Simulation summary

Within DFT (PBEsol), RhTa in P21/m is found to have a density of 15.17 g/cm³, a mean distance to the nearest neighbour of 2.613 Å, a lattice constant a of 2.814 Å, a lattice constant b of 4.554 Å, a lattice constant c of 4.876 Å and a β of the conventional cell of 95.95 °.
AuHfMnTi in P4mm was studied in DFT (PBEsol), where its volume equals 15.8 Å³/atom.
Within rMS-RPBEl, Al3B2P3Sb2 in R3m is found to have a density of states within about 0.2 eV of the Fermi level of 0.116 states/eV per atom.
Cl5ORb2W in I4mm (uniaxial [001] strain of +1.5%) was studied in AM05, where its density of states within about 0.2 eV of the Fermi level equals 0.433 states/eV per atom.
Within MACE-MPA-0 (machine-learned potential), V3PtN in Pmmm is found to have a shear modulus (Hill average) of 67.57 GPa, a Young's modulus (Hill average) of 181.6 GPa, a Poisson's ratio (Hill average) of 0.344, a longitudinal speed of sound in a polycrystal of 5.374 km/s, a transverse speed of sound in a polycrystal of 2.620 km/s and an elastic Debye temperature of 380.5 K.
InYZr in P63/mmc was studied in PET-OMat-S (machine-learned potential), where its shear modulus (Hill average) equals 29.43 GPa, its Young's modulus (Hill average) equals 77.05 GPa, its elastic constant C11 equals 106.9 GPa, its elastic constant C12 equals 62.98 GPa, its elastic constant C13 equals 36.98 GPa and its elastic constant C33 equals 117.8 GPa.
Mg2Pt4Zn2B in I4/mmm was studied in PET-OMAD-S (machine-learned potential), where its elastic constant C44 equals 11.11 GPa and its Poisson's ratio (Hill average) equals 0.405.
BaHf3Se8Sr in Cm was studied in hybrid DFT (HSE06) (remark: without LO-TO splitting), where its top optical phonon equals 215 cm-1.